1. SrLa3MgIn3 (space group R3m): vdW-DF-C09 density of states within about 0.4 eV of the Fermi level 0.777 states/eV per atom